First-principles data

Within DFT (r2SCAN), a free-standing 1.88 nm thick (101) film of Os2Al3 (I4/mmm) (31 atomic layers, both faces Al-terminated and cut 0.59 Å above the next Al layer, 300 K, current along [010]) (remark: not checked against measurements; magnetic here, unlike the bulk, perhaps spuriously; functionals differ widely on its moments) is found to have a conductance per unit width in the ballistic limit of 10.3 G₀/nm, a ballistic electrical conductance divided by cross-section area of 0.423 ×10¹⁵ S/m², a per-area ballistic conductance ratio (G/A)/(G/A)_bulk of 0.792, a σ/σ_bulk (same constant τ) of 0.601 and a majority-spin fraction of the ballistic conductance of 53 %. A freestanding 1.84-nm-thick (100)-oriented thin film of Nb1 P1 (I41md) (11-layer slab at 300 K, current in the [010] direction) was studied in DFT (r2SCAN) (remark: not checked against measurements; magnetic here, unlike the bulk, perhaps spuriously; functionals differ widely on its moments; very sensitive to the Fermi level), where its conductance per unit width in the ballistic limit (Fermi energy shifted by -0.2 eV) equals 7.06 G₀/nm, its conductance per unit width in the ballistic limit (Fermi energy shifted by -0.1 eV) equals 6.29 G₀/nm, its conductance per unit width in the ballistic limit (Fermi energy shifted by +0.1 eV) equals 3.43 G₀/nm and its conductance per unit width in the ballistic limit (Fermi energy shifted by +0.2 eV) equals 4.77 G₀/nm. Within PBEsol + non-self-consistent spin-orbit coupling on rescaled r2SCAN geometries, a freestanding 1.14-nm-thick (110)-oriented thin film of Si2 W1 (I4/mmm) (slab of 5 atomic layers, ordered Cl adlayer (5.6 atoms/nm²) on the top surface, 300 K, transport along [1-1-1]) (remark: not checked against measurements) is found to have a conductance per unit width in the ballistic limit of 6.49 G₀/nm, a ballistic electrical conductance divided by cross-section area of 0.443 ×10¹⁵ S/m², a per-area ballistic conductance ratio (G/A)/(G/A)_bulk of 2.71, a σ/σ_bulk (same constant τ) of 1.23 and a ballistic conductance ratio G/G_clean (same crystallographic direction) of 1.10. Within RPBE on rescaled r2SCAN geometries, a freestanding 0.39-nm-thick (111)-oriented thin film of Hf1 N1 (Fm-3m) (3-atomic-layer slab, Hf termination on both surfaces, 300 K, current ∥ [10-1]) (remark: not checked against measurements) is found to have a conductance per unit width in the ballistic limit of 5.48 G₀/nm, a ballistic electrical conductance divided by cross-section area of 1.08 ×10¹⁵ S/m², a per-area ballistic conductance ratio (G/A)/(G/A)_bulk of 0.952, a σ/σ_bulk (same constant τ) of 0.475 and a majority-spin fraction of the ballistic conductance of 24 %.